Simulation summary

compound & functional & remark & result \\
\hline
ruthenium (0001)/corundum-structured alumina (01−12) stack & r2SCAN+rVV10 with HSE06 band edges & - & electron barrier 4.19 eV \\
C2/m tantalum diarsenide (20-1) on P-6m2 indium monoselenide (0001), fit 2 & r2SCAN+rVV10 with HSE06 band edges & this method failed a lab check: a barrier's change between two metals on one substrate & electron barrier 0.334 eV; hole barrier 0.768 eV \\
rhenium contact to zinc telluride (001) & r2SCAN with HSE06 band edges & this method failed a lab check: a barrier's change between two contacts on one III–V crystal; this method failed a lab check: a barrier's change between two nitrides or other such compounds on Si or Ge & electron barrier 1.66 eV; hole barrier 0.298 eV \\
P-62m tantalum nitride (10-11) on P42/nmc hafnium oxide (100) & r2SCAN+rVV10 with HSE06 band edges & this method failed a lab check: a barrier's change between two metals on one substrate & electron barrier 1.95 eV; hole barrier 4.35 eV \\
Fm-3m Au(111) on Ia-3 Lu2O3(100), fit 3 & r2SCAN+rVV10 with HSE06 band edges & this method failed a lab check: a barrier's change between two metals on one substrate & electron barrier 3.82 eV; hole barrier 1.89 eV \\
C2/m CuAl (001) on Pm-3m rubidium germanium iodide (110) & r2SCAN+rVV10 with HSE06 band edges & this method failed a lab check: a barrier's change between two metals on one substrate & electron barrier 1.01 eV; hole barrier -0.649 eV \\
P63/mmc titanium (0001) on P-3m1 GST (0001) & r2SCAN+rVV10 with HSE06 band edges & this method failed a lab check: a barrier's change between two metals on one substrate & electron barrier -0.00483 eV; hole barrier 0.338 eV \\
Fm-3m platinum (111) on Cmc21 disilicon dinitride oxide (100) & r2SCAN+rVV10 with HSE06 band edges & this method failed a lab check: a barrier's change between two metals on one substrate & electron barrier 4.41 eV; hole barrier 2.24 eV \\